First-principles data

We ran r²SCAN on wurtzite-type ZnO with calcium substituted on 25% of the cation sites ((0001) film, εxx = εyy = -3%, single SQS cell (Zn36Ca12O48)) (remark: not checked against measurements) and found that its static permittivity perpendicular to c (at fixed strain) is 8.21 and its static permittivity along c (at fixed strain) is 9.17.
When Ti-doped wurtzite Zn0.67Mg0.33O with Ti on 2.08% of cation sites and charge-compensating vacancies on 2.08% of cation sites (zero stress, one Zn30Mg16TiO48 special quasirandom structure (SQS)) is calculated with r²SCAN (remark: not checked against measurements), the static permittivity perpendicular to c (at fixed strain) is 7.53 and the static permittivity along c (at fixed strain) is 8.82.
We ran r²SCAN on wurtzite AlN doped with 25% B on the cation sites, with the dopants aligned in continuous columns along the c axis (Al36B12N48 supercell, zero stress) and found that its static permittivity perpendicular to c (at fixed strain) is 8.93 and its static permittivity along c (at fixed strain) is 9.91.
When wurtzite-type AlN with chromium substituted on 4.17% of the cation sites (zero stress, one Al46Cr2N48 special quasirandom structure (SQS)) is calculated with r2SCAN+rVV10, the static permittivity perpendicular to c (at fixed strain) is 8.09 and the static permittivity along c (at fixed strain) is 9.52.
When wurtzite AlN with Sc on 50% of the cation sites, with the dopants confined to every second basal plane (stress-free, Al24Sc24N48 cell) is calculated with HSE06, the static permittivity perpendicular to c (at fixed strain) is 10.27 and the static permittivity along c (at fixed strain) is 11.91.
When magnesium- and titanium-codoped wurtzite AlN, with 8.33% and 8.33% of cation sites occupied, respectively ((0001) film, εxx = εyy = +1%, single SQS cell (Al40Mg4Ti4N48)) is calculated with LDA (remark: not checked against measurements), the static permittivity perpendicular to c (at fixed strain) is 9.09 and the static permittivity along c (at fixed strain) is 11.95.
When calcium- and zirconium-codoped wurtzite GaN, with 8.33% and 8.33% of cation sites occupied, respectively (zero stress, one Ga40Ca4Zr4N48 special quasirandom structure (SQS)) is calculated with HSE06 (remark: not checked against measurements), the static permittivity perpendicular to c (at fixed strain) is 10.22 and the static permittivity along c (at fixed strain) is 12.33.
We ran HSE06 on magnesium- and niobium-codoped wurtzite GaN, with 4.17% and 2.08% of cation sites occupied, respectively (zero stress, one Ga45Mg2NbN48 special quasirandom structure (SQS)) (remark: not checked against measurements) and found that its static permittivity perpendicular to c (at fixed strain) is 9.55 and its static permittivity along c (at fixed strain) is 10.78.
We ran r²SCAN on In-doped wurtzite ZnO with In on 4.17% of cation sites and charge-compensating vacancies on 2.08% of cation sites (zero stress, one Zn45In2O48 special quasirandom structure (SQS)) (remark: not checked against measurements) and found that its static permittivity perpendicular to c (at fixed strain) is 9.03 and its static permittivity along c (at fixed strain) is 11.06.
When magnesium- and vanadium-codoped wurtzite AlN, with 33.3% and 16.7% of cation sites occupied, respectively (zero stress, one Al24Mg16V8N48 special quasirandom structure (SQS)) is calculated with r2SCAN+rVV10, the static permittivity perpendicular to c (at fixed strain) is 11.00 and the static permittivity along c (at fixed strain) is 13.63.
When Si-doped wurtzite Al0.75Sc0.25N with Si on 12.5% of cation sites and charge-compensating vacancies on 4.17% of cation sites (zero stress, one Al28Sc12Si6N48 special quasirandom structure (SQS)) is calculated with HSE06, the static permittivity perpendicular to c (at fixed strain) is 9.30 and the static permittivity along c (at fixed strain) is 13.47.
When calcium- and silicon-codoped wurtzite AlN, with 16.7% and 16.7% of cation sites occupied, respectively ((0001) film, εxx = εyy = +1%, single SQS cell (Al32Ca8Si8N48)) is calculated with LDA (remark: not checked against measurements), the static permittivity perpendicular to c (at fixed strain) is 9.70 and the static permittivity along c (at fixed strain) is 11.11.
We ran GGA-PBEsol on wurtzite-type AlN with lutetium substituted on 16.7% of the cation sites (zero stress, one Al40Lu8N48 special quasirandom structure (SQS)) and found that its static permittivity perpendicular to c (at fixed strain) is 9.11 and its static permittivity along c (at fixed strain) is 11.38.
When magnesium- and titanium-codoped wurtzite GaN, with 8.33% and 8.33% of cation sites occupied, respectively ((0001) film, εxx = εyy = +2%, single SQS cell (Ga40Mg4Ti4N48)) is calculated with r2SCAN+rVV10 (remark: not checked against measurements), the static permittivity perpendicular to c (at fixed strain) is 10.84 and the static permittivity along c (at fixed strain) is 12.38.
We ran r²SCAN on wurtzite GaN with Sr on 12.5% of the cation sites and Ti on 12.5% of the cation sites (stress-free, one quasi-random Ga36Sr6Ti6N48 cell) (remark: not checked against measurements) and found that its static permittivity perpendicular to c (at fixed strain) is 12.03 and its static permittivity along c (at fixed strain) is 13.61.
We ran LDA on beryllium- and hafnium-codoped wurtzite GaN, with 25% and 25% of cation sites occupied, respectively (zero stress, one Ga24Be12Hf12N48 special quasirandom structure (SQS)) (remark: not checked against measurements) and found that its static permittivity perpendicular to c (at fixed strain) is 11.99 and its static permittivity along c (at fixed strain) is 19.17.
When wurtzite-type AlN with yttrium substituted on 16.7% of the cation sites ((0001) film, εxx = εyy = +3%, single SQS cell (Al40Y8N48)) is calculated with LDA (remark: not checked against measurements), the static permittivity perpendicular to c (at fixed strain) is 10.01 and the static permittivity along c (at fixed strain) is 12.93.
We ran LDA on strontium- and zirconium-codoped wurtzite GaN, with 4.17% and 4.17% of cation sites occupied, respectively (zero stress, one Ga44Sr2Zr2N48 special quasirandom structure (SQS)) (remark: not checked against measurements) and found that its static permittivity perpendicular to c (at fixed strain) is 10.44 and its static permittivity along c (at fixed strain) is 11.97.
We ran GGA-PBEsol on gallium- and yttrium-codoped wurtzite AlN, with 12.5% and 12.5% of cation sites occupied, respectively (zero stress, one Al36Ga6Y6N48 special quasirandom structure (SQS)) and found that its static permittivity perpendicular to c (at fixed strain) is 9.62 and its static permittivity along c (at fixed strain) is 11.56.
We ran r2SCAN+rVV10 on wurtzite Al0.75Sc0.25N with La on 8.33% of the cation sites ((0001) film at -2% biaxial strain, one quasi-random Al32Sc12La4N48 cell) (remark: not checked against measurements) and found that its static permittivity perpendicular to c (at fixed strain) is 10.71 and its static permittivity along c (at fixed strain) is 13.88.
We ran GGA-PBEsol on magnesium- and germanium-codoped wurtzite AlN, with 8.33% and 8.33% of cation sites occupied, respectively (zero stress, one Al40Mg4Ge4N48 special quasirandom structure (SQS)) and found that its static permittivity perpendicular to c (at fixed strain) is 8.54 and its static permittivity along c (at fixed strain) is 10.06.
When wurtzite-type Ga0.75Sc0.25N with lanthanum substituted on 4.17% of the cation sites (zero stress, one Ga34Sc12La2N48 special quasirandom structure (SQS)) is calculated with r2SCAN+rVV10 (remark: not checked against measurements), the static permittivity perpendicular to c (at fixed strain) is 11.20 and the static permittivity along c (at fixed strain) is 13.75.
When wurtzite GaN with Ca on 33.3% of the cation sites and Nb on 16.7% of the cation sites (stress-free, one quasi-random Ga24Ca16Nb8N48 cell) is calculated with LDA (remark: not checked against measurements), the static permittivity perpendicular to c (at fixed strain) is 14.59 and the static permittivity along c (at fixed strain) is 15.97.
We ran LDA on wz-ZnO ((0001) growth plane, +2% biaxial strain) (remark: not checked against measurements) and found that its static permittivity perpendicular to c (at fixed strain) is 9.77 and its static permittivity along c (at fixed strain) is 10.59.
We ran LDA on wurtzite-type AlN with scandium substituted on 12.5% of the cation sites (zero stress, one Al42Sc6N48 special quasirandom structure (SQS)) and found that its static permittivity perpendicular to c (at fixed strain) is 8.73 and its static permittivity along c (at fixed strain) is 10.85.
When wurtzite GaN with Sc on 16.7% of the cation sites ((0001) film at -3% biaxial strain, one quasi-random Ga40Sc8N48 cell) is calculated with GGA-PBEsol (remark: not checked against measurements), the static permittivity perpendicular to c (at fixed strain) is 10.16 and the static permittivity along c (at fixed strain) is 11.52.
We ran GGA-PBEsol on wurtzite AlN co-doped with 12.5% Mg and 12.5% Zr on the cation sublattice, with the dopants restricted to every other basal plane (Al36Mg6Zr6N48 supercell, zero stress) and found that its static permittivity perpendicular to c (at fixed strain) is 9.75 and its static permittivity along c (at fixed strain) is 11.72.
When magnesium- and silicon-codoped wurtzite AlN, with 4.17% and 4.17% of cation sites occupied, respectively (zero stress, one Al44Mg2Si2N48 special quasirandom structure (SQS)) is calculated with GGA-PBEsol, the static permittivity perpendicular to c (at fixed strain) is 8.32 and the static permittivity along c (at fixed strain) is 9.85.
When wurtzite Al0.75Sc0.25N with Hf on 18.8% of the cation sites and compensating vacancies on 6.25% of the cation sites (stress-free, one quasi-random Al24Sc12Hf9N48 cell) is calculated with r²SCAN, the static permittivity perpendicular to c (at fixed strain) is 10.45 and the static permittivity along c (at fixed strain) is 29.75.
When wurtzite AlN with Li on 12.5% of the cation sites and P on 12.5% of the cation sites (stress-free, one quasi-random Al36Li6P6N48 cell) is calculated with r2SCAN+rVV10, the static permittivity perpendicular to c (at fixed strain) is 9.36 and the static permittivity along c (at fixed strain) is 11.04.
When wurtzite GaN with Gd on 33.3% of the cation sites ((0001) film at 0% biaxial strain, one quasi-random Ga32Gd16N48 cell) is calculated with r²SCAN (remark: not checked against measurements), the static permittivity perpendicular to c (at fixed strain) is 12.04 and the static permittivity along c (at fixed strain) is 15.15.
We ran r²SCAN on wurtzite-type GaN with gadolinium substituted on 16.7% of the cation sites ((0001) film, εxx = εyy = +3%, single SQS cell (Ga40Gd8N48)) (remark: not checked against measurements) and found that its static permittivity perpendicular to c (at fixed strain) is 11.95 and its static permittivity along c (at fixed strain) is 13.76.